First-principles data

Within SevenNet-0+D3(BJ) (machine-learned potential), the point defect O_i[0] in Hf3SnO8 (P-43m, no. 215) (24-atom cell, chemical potentials of the pure elements) is found to have a defect formation energy of 1.52 eV. Within LDA, the point defect V_Si[0] in CoNi3Si8 (Pm-3m, no. 221) (24-atom cell, chemical potentials of the pure elements) is found to have a defect formation energy of 1.77 eV. The point defect As_P[0] in Al3PAsSb (P3m1, no. 156) (24-atom cell, chemical potentials of the pure elements) was studied in PBE (remark: doubtful: it includes the strain energy of another functional's geometry), where its defect formation energy equals 0.21 eV. Within r2SCAN+SOC, the point defect V_Cd[0] (site 4 of 5) in Cd5S3SeTe (Cm, no. 8) (30-atom cell, chemical potentials of the pure elements) (remark: doubtful: it includes the strain energy of another functional's geometry) is found to have a defect formation energy of 3.83 eV. Within PET-MAD-S 1.6 (machine-learned potential), the point defect V_S[0] (site 1 of 2) in WSeS (P-3m1, no. 164) (36-atom cell, chemical potentials of the pure elements) (remark: doubtful: it includes the strain energy of another functional's geometry) is found to have a defect formation energy of 3.54 eV. Within LDA, the point defect V_As[0] in WZ GaAs (supercell of 36 atoms, under gallium-rich conditions) is found to have a defect formation energy of 2.62 eV. Within LDA, the point defect V_Ge[0] (site 2 of 5) in ordered Sn0.125Ge0.625Si0.25 (R3m, no. 160) (32-atom cell, chemical potentials of the pure elements) (remark: doubtful: it includes the strain energy of another functional's geometry) is found to have a defect formation energy of 2.90 eV. Within PET-OMAD-S (machine-learned potential), the point defect V_W[0] (site 2 of 2) in WN (P6_3/mmc, no. 194) (supercell of 32 atoms, under tungsten-rich conditions) is found to have a defect formation energy of -1.56 eV. The point defect V_In[0] in ordered In0.25Al0.75N (P3m1, no. 156) (32-atom cell, chemical potentials of the pure elements) was studied in PBE, where its defect formation energy equals 5.00 eV. Within PBEsol, the point defect V_S[0] in greenockite (CdS) (supercell of 36 atoms, under sulfur-rich conditions) is found to have a defect formation energy of 2.82 eV. Within LDA, the point defect Mg_Sn[0] (site 1 of 3) in MgSnO2 (Pm, no. 6) (24-atom cell, chemical potentials of the pure elements) is found to have a defect formation energy of -1.89 eV. Within PBE, the point defect V_Si[0] (site 2 of 2) in Ge2Si (P3m1, no. 156) (Ge-rich limit, 24-atom supercell under +4.5% (0001) biaxial strain ({111} of the parent cubic lattice)) (remark: doubtful: it includes the strain energy of another functional's geometry) is found to have a defect formation energy of 2.14 eV. Within r²SCAN, the point defect V_Nb[0] (site 1 of 2) in CrNb3S6 (P6_322, no. 182) (40-atom cell, chemical potentials of the pure elements) (remark: doubtful: it includes the strain energy of another functional's geometry) is found to have a defect formation energy of 4.47 eV. Within vdW-DF, the point defect V_Te[0] (site 1 of 2) in Mo4S3Se3Te2 (Pm, no. 6) (24-atom cell, chemical potentials of the pure elements) (remark: doubtful: it includes the strain energy of another functional's geometry) is found to have a defect formation energy of 0.75 eV. Within PET-OMat-S (machine-learned potential), the point defect Sb_Al[0] in In2AlSbAs2 (P3m1, no. 156) (24-atom cell, chemical potentials of the pure elements) is found to have a defect formation energy of 1.43 eV. Within PBEsol, a neutral Ti vacancy (site 2 of 3) in a sheet of ZrTi3Te4P2 (20-atom cell, from the pure elements) is found to have a defect formation energy of 3.74 eV.